Calculated properties

[r2SCAN on r2SCAN+rVV10 geometries] clean Cu(111), surface Cu atom (bonded to 9 Cu, and to N of the adsorbate; 0.2 Å above the adsorbate-free surface's top heavy atom) beside reacted (3-dimethylaminopropyl)dimethylindium (split into C6H15InN (on Cu) and CH3 (on Cu)), adsorbate coverage of 1.14 per nm² (remark: other products may be lower): Bader charge of Cu (ground state) = 0.15 e, Bader charge of Cu (with the core hole, counting its charge) = 0.65 e